{"formula": "Mg-doped monoclinic HfO2 (P21/c) with Mg on 6.25% of cation sites and charge-compensating vacancies on 3.12% of O sites", "case": "0% biaxial strain relative to the polar phase's (001) plane, lowest-energy orientation for this phase, one Hf30Mg2O62 SQS cell", "xc": "DFT (LDA)", "remark": "not checked against measurements", "mean static permittivity (at fixed strain)": 16.6, "static permittivity normal to the film (at fixed strain, with its long axis along the film's normal and its twofold axis in the film's plane)": 14.4, "mean optical permittivity": 4.85, "lowest principal static permittivity (at fixed strain)": 14.2, "middle principal static permittivity (at fixed strain)": 17.7, "highest principal static permittivity (at fixed strain)": 17.9}
{"formula": "Ca-doped polar orthorhombic HfO2 (Pca2₁) with Ca on 6.25% of cation sites and charge-compensating vacancies on 3.12% of O sites", "case": "(111) film, ε_xx = ε_yy = 0%, single SQS cell (Hf30Ca2O62)", "xc": "r2SCAN+rVV10", "remark": "not checked against measurements", "mean static permittivity (at fixed strain)": 20.7, "static permittivity normal to the film (at fixed strain)": 21.2, "mean optical permittivity": 4.61, "static permittivity along the long axis a (at fixed strain)": 18.7, "static permittivity along b (at fixed strain)": 21.4, "static permittivity along the polar axis c (at fixed strain)": 22.0}
{"formula": "rutile TiO2 with 2 Al for Ti and 2 interstitial H in 8 formula units", "case": "lowest arrangement found, stress-free, space group P1, the ideal rutile cell's axes a ≤ b, single domain at 0 K and fixed strain", "xc": "r2SCAN+rVV10 with PBEsol's Born charges and ε∞", "remark": "this method missed its lab check; undoped rutile TiO2 comes out much too soft", "mean static permittivity": 52.4, "static permittivity along a": 39.4, "static permittivity along b": 46.7, "static permittivity along c": 71.1}
{"formula": "rutile TiO2–HfO2 with (100) superlattice ordering", "case": "2 and 2 cation planes in turn, stress-free, space group Pc, the ideal rutile cell's axes, single domain at 0 K and fixed strain", "xc": "DFT (LDA)", "remark": "the same calculation in r2SCAN+rVV10 missed its lab check; the cell is polar, so this may be a frozen ferroelectric's response; undoped rutile TiO2 comes out much too soft", "mean static permittivity": 40.2, "static permittivity normal to the layers": 37.7, "static permittivity along a": 37.7, "static permittivity along b": 42.6, "static permittivity along c": 40.3}
{"formula": "8-formula-unit anatase TiO2 cell containing 1 Be_Ti and 2 F_O", "case": "lowest-energy arrangement identified, zero stress, space group P1, ideal anatase setting with a ≤ b, monodomain, clamped (constant-strain) response at 0 K", "xc": "r2SCAN+rVV10 with PBEsol's Born charges and ε∞", "remark": "this method missed its lab check; the cell is polar, so this may be a frozen ferroelectric's response", "mean static permittivity": 36.1, "static permittivity along a": 49.2, "static permittivity along b": 36.3, "static permittivity along c": 22.8}
{"formula": "polar orthorhombic (Pca21) Hf0.5Zr0.5O2 with Si on 9.38% of the cation sites", "case": "stress-free, one quasi-random Zr15Hf14Si3O64 cell", "xc": "DFT-PBEsol", "mean static permittivity (at fixed strain)": 29.3, "static permittivity along the long axis a (at fixed strain)": 22.5, "static permittivity along b (at fixed strain)": 30.2, "static permittivity along the polar axis c (at fixed strain)": 35.3}
{"formula": "Si-doped monoclinic Hf0.5Zr0.5O2 (P21/c) with 3.12% of cation sites doped and uncompensated O vacancies on 3.12% of O sites", "case": "fully relaxed, single Zr16Hf15SiO62 SQS", "xc": "DFT (LDA)", "remark": "not checked against measurements", "mean static permittivity (at fixed strain)": 19.7, "mean optical permittivity": 5.74, "lowest principal static permittivity (at fixed strain)": 14.9, "middle principal static permittivity (at fixed strain)": 20.8, "highest principal static permittivity (at fixed strain)": 23.2}
{"formula": "Ti-doped polar orthorhombic HfO2 (Pca2₁) with Ti on 6.25% of cation sites", "case": "(001) film, ε_xx = ε_yy = -2%, single SQS cell (Hf30Ti2O64)", "xc": "DFT (LDA)", "remark": "not checked against measurements", "mean static permittivity (at fixed strain)": 21.1, "static permittivity normal to the film (at fixed strain)": 21.3, "mean optical permittivity": 5.33, "static permittivity along the long axis a (at fixed strain)": 19.0, "static permittivity along b (at fixed strain)": 23.1, "static permittivity along the polar axis c (at fixed strain)": 21.3}
{"formula": "La-doped polar orthorhombic ZrO2 (Pca2₁) with La on 6.25% of cation sites and charge-compensating vacancies on 1.56% of O sites", "case": "(001) film, ε_xx = ε_yy = 0%, single SQS cell (Zr30La2O63)", "xc": "DFT-r2SCAN", "remark": "not checked against measurements", "mean static permittivity (at fixed strain)": 27.1, "static permittivity normal to the film (at fixed strain)": 29.8, "mean optical permittivity": 4.98, "static permittivity along the long axis a (at fixed strain)": 23.0, "static permittivity along b (at fixed strain)": 28.4, "static permittivity along the polar axis c (at fixed strain)": 29.8}
{"formula": "tetragonal (P42/nmc) HfO2 with Mg on 3.12% of the cation sites and compensating vacancies on 1.56% of the O sites", "case": "clamped to the polar phase's (111) plane at +2% biaxial strain, in its own lowest orientation, one quasi-random Hf31MgO63 cell", "xc": "DFT-PBEsol", "remark": "the same calculation in r2SCAN+rVV10 missed its lab check; the tetragonal cell is distorted, and is tetragonal only on average; linear only in small fields", "mean static permittivity (at fixed strain)": 33.5, "static permittivity normal to the film (at fixed strain, with its fourfold axis at about 55° to the film's normal)": 29.3, "lowest principal static permittivity (at fixed strain)": 19.0, "middle principal static permittivity (at fixed strain)": 29.7, "highest principal static permittivity (at fixed strain)": 51.8}
{"formula": "monoclinic (P21/c) Hf0.5Zr0.5O2 with Al on 3.12% of the cation sites, Y on 3.12% of the cation sites and compensating vacancies on 1.56% of the O sites", "case": "stress-free, one quasi-random Hf15Zr15AlYO63 cell", "xc": "DFT (LDA)", "mean static permittivity (at fixed strain)": 18.5, "lowest principal static permittivity (at fixed strain)": 15.5, "middle principal static permittivity (at fixed strain)": 19.4, "highest principal static permittivity (at fixed strain)": 20.5}
{"formula": "perovskite compound GdScO3", "case": "pseudomorphic (001) layer, in-plane strain ε_xx = ε_yy = -2%, P21/m, pseudocubic axes b ≥ a, one domain, constant-strain conditions at 0 K", "xc": "DFT (LDA)", "remark": "not checked against measurements", "mean static permittivity": 24.2, "static permittivity normal to the film": 26.8, "static permittivity along a": 20.0, "static permittivity along b": 25.9, "static permittivity along c": 26.7}
{"formula": "monoclinic (P21/c) HfO2 in which Si takes 12.5% of the metal sites by successively filling neighbouring metal planes normal to the a axis of the polar structure", "case": "Hf28Si4O64 supercell, cell shape and volume relaxed to zero stress", "xc": "r2SCAN+rVV10", "mean static permittivity (at fixed strain)": 17.4, "lowest principal static permittivity (at fixed strain)": 14.2, "middle principal static permittivity (at fixed strain)": 18.5, "highest principal static permittivity (at fixed strain)": 19.7}
{"formula": "Ca-doped monoclinic HfO2 (P21/c) with Ca on 3.12% of cation sites and charge-compensating vacancies on 1.56% of O sites", "case": "+3% biaxial strain relative to the polar phase's (001) plane, lowest-energy orientation for this phase, one Hf31CaO63 SQS cell", "xc": "r2SCAN+rVV10", "remark": "not checked against measurements", "mean static permittivity (at fixed strain)": 17.5, "static permittivity normal to the film (at fixed strain, with its long axis in the film's plane and its twofold axis in the film's plane)": 19.1, "mean optical permittivity": 4.50, "lowest principal static permittivity (at fixed strain)": 15.0, "middle principal static permittivity (at fixed strain)": 18.4, "highest principal static permittivity (at fixed strain)": 19.3}
{"formula": "m-HfO2 (space group P21/c) with substitutional La at 3.12% and Al at 3.12% of cation sites plus charge-compensating vacancies at 1.56% of O sites", "case": "fully relaxed, single Hf30LaAlO63 SQS", "xc": "r2SCAN+rVV10", "mean static permittivity (at fixed strain)": 18.0, "lowest principal static permittivity (at fixed strain)": 15.1, "middle principal static permittivity (at fixed strain)": 19.1, "highest principal static permittivity (at fixed strain)": 19.8}
{"formula": "perovskite SrTiO3/BaZrO3 (001) superlattice", "case": "3 and 1 cation planes in turn, stress-free, space group Pc, pseudocubic axes a ≤ b, single domain at 0 K and fixed strain", "xc": "DFT-PBEsol", "remark": "the same calculation in r2SCAN+rVV10 missed its lab check; the cell is polar, so this may be a frozen ferroelectric's response; omits the quantum motion that keeps real SrTiO3 non-polar", "mean static permittivity": 61.7, "static permittivity normal to the layers": 85.4, "static permittivity along a": 49.9, "static permittivity along b": 49.9, "static permittivity along c": 85.4}